Computed values

the Ni-Zn-Sn compound NiZnSn8 in C222 (under biaxial strain of +1.5% in the (100) plane, other dimensions fixed) was studied in DFT-r2SCAN, where its density of states within about 0.2 eV of the Fermi level equals 0.470 states/eV per atom.

the copper nickel lead sulfide Cu2NiPbS4 in I-4 was studied in DFT-PBEsol, where its density of states within about 0.2 eV of the Fermi level equals 0.681 states/eV per atom, its shear modulus (Hill average) equals 14.99 GPa, its Young's modulus (Hill average) equals 42.25 GPa, its elastic constant C11 equals 95.78 GPa, its elastic constant C12 equals 70.30 GPa and its elastic constant C13 equals 72.18 GPa.

Within DFT-r2SCAN, the copper cobalt aluminum oxide CuCo2AlO4 in C2/m is found to have a density of states within about 0.2 eV of the Fermi level of 0.231 states/eV per atom.

Within DFT-PBE, a sheet of NbWTe3S is found to have a density of states within about 0.2 eV of the Fermi level of 0.816 states/eV per atom.

Within DFT-PBEsol, GeSi2C2Sn in Imm2 (at 3 GPa) is found to have a density of states within about 0.2 eV of the Fermi level of 0.243 states/eV per atom.

the lead germanide PbGe7 in Pmm2 (strained +4.5% in shear between [100] and [010]) was studied in DFT-PBE, where its density of states within about 0.2 eV of the Fermi level equals 0.070 states/eV per atom.

the hafnium niobium oxide Hf2NbO6 in P-3m1 was studied in DFT-PBE, where its density of states within about 0.2 eV of the Fermi level equals 0.699 states/eV per atom.

the nickel tin antimonide Ni3Sn3Sb in Cm was studied in DFT-r2SCAN, where its density of states within about 0.2 eV of the Fermi level equals 0.409 states/eV per atom.